Simulation summary

- LaMg3Zn3 (P63/m): r²SCAN interband ε_2 at 3 eV 7.6, interband ε_2 at 5 eV 4.1
- Y4Pd3Al (Pmm2): r²SCAN heat of formation -0.79 eV atom⁻¹
- Sr7Sn(BO3)6 (R-3): GW (G0W0@r2SCAN) calculated band gap 6.89 eV
- C12H13CuNO3 (P-1): r2SCAN+rVV10 principal EFG component V_zz at the N site -8.29 ×10²¹ V/m², electric field gradient asymmetry η at the nitrogen nucleus 0.28, N NQCC (absolute value) 4.10 MHz, highest-frequency N NQR line 3.36 MHz, principal EFG component V_zz at the Cu site -13.8 ×10²¹ V/m², electric field gradient asymmetry η at the copper nucleus 0.30
- Ca4Pu3TiN8 (R-3m): HSE06 calculated band gap 0.65 eV
- Bi2MnTiO6 (Pm): HSE06 calculated E_g^dir 2.56 eV, calculated E_g (with SOC) 2.26 eV
- C2O2Cl2 (Pbca): r2SCAN+rVV10 shifted to the HSE06 gap long-wavelength refractive index 1.71, electronic part of the relative permittivity (ε_el) 2.91, refractive index at 589 nm 1.73, optical anisotropy Δn in the long-wavelength limit 0.153, Δn(589 nm) 0.164, Abbe coefficient 33
- BaSrRh2Si2 (P4mm): r2SCAN+rVV10 interband ε_2 at 3 eV 8.2, interband ε_2 at 5 eV 4.4
- Ag3Sn (Fm-3m): r²SCAN ⟨q_Bader⟩(Ag) -0.07 e, ⟨q_Bader⟩(Sn) 0.22 e
- Rb3Na2AuSb2 (R-3m): r2SCAN+SOC valence-band spin splitting Δ_v 0.00 meV, valence-band spin-splitting coefficient α 0.00 eV Å, conduction-band spin splitting 0.00 meV, spin-splitting coefficient α for conduction electrons 0.00 eV Å
- Pr2Pd3Ge5 (Ibam): r²SCAN V/N 19.2 Å³ per atom
- GdRu3B2 (P6/mmm): r²SCAN C11 356 GPa, C12 200 GPa, C13 141 GPa, C33 389 GPa, C44 113 GPa